monoclinic NpS$_4$Zr (C2/m, #12) by r2SCAN+rVV10 → electron effective mass 2.50 electron masses
orthorhombic CrS$_3$Th (Pnma, #62) by DFT (r2SCAN) → electron effective mass 2.10 electron masses
monoclinic La$_2$(SO$_4$)$_3$ (lanthanum sulfate) (C2/c, #15) by DFT (r2SCAN) → electron effective mass 23.00 electron masses
monoclinic Br$_4$Cl$_2$Cs$_2$Mo (C2/m, #12) by r2SCAN+U+rVV10 → electron effective mass 3.90 electron masses
tetragonal Ba$_2$CeN$_6$Ta$_2$ (I4/mmm, #139) by DFT (r2SCAN) → electron effective mass 2.60 electron masses
C8H6Br4 (P21/c) by r2SCAN+rVV10 → electron effective mass 4.10 electron masses
triclinic Ag$_2$Br$_6$CuPd (P1, #1) by r2SCAN+rVV10 → electron effective mass 9.00 electron masses
Ag3ReBr2F6 (C2/m) by DFT (r2SCAN) → electron effective mass 12.00 electron masses
LiPaN2 (I41/amd) by DFT (r2SCAN) → electron effective mass 4.50 electron masses
cubic CaF$_6$NiTl$_2$ (Fm$\bar{3}$m, #225) by r2SCAN+U → electron effective mass 0.49 electron masses
trigonal InO$_6$ScW (P$\bar{3}$1c, #163) by DFT (r2SCAN) → electron effective mass 1.20 electron masses
rhombohedral K$_3$NpS$_8$Sm$_3$ (R$\bar{3}$m, #166) by r2SCAN+rVV10 → electron effective mass 4.40 electron masses
monoclinic Cu$_2$O$_5$Y$_2$ (C2/m, #12) by DFT (r2SCAN) → electron effective mass 4.40 electron masses
monoclinic Br$_9$CsHf$_2$ (P2/c, #13) by r2SCAN+rVV10 → electron effective mass 3.40 electron masses
orthorhombic O$_8$TaTe$_2$Y (Cmce, #64) by DFT (r2SCAN) → electron effective mass 1.50 electron masses
cubic FNSi$_2$Sr$_6$ (Fm$\bar{3}$m, #225) by r2SCAN+rVV10 → electron effective mass 0.11 electron masses